Calculated properties

[r²SCAN+D4] LiH2PO4 (space group C2): ΔEf = -1.96 eV/atom [experiment: LiH2PO4 (Pna21): formation enthalpy = -1586.6 kJ/mol (298 K)]
[r2SCAN meta-GGA] Th3Pt4 (11-20) (space group R-3): electron work function = 3.54 eV
[r²SCAN+rVV10] CsAg2VSeS3 (space group Pna21): shear elastic modulus = 9 GPa, Young's modulus E = 23 GPa
[r2SCAN meta-GGA] Mn4Rh3Pd2Cd3 (space group P4/mmm): ΔEf = -0.37 eV/atom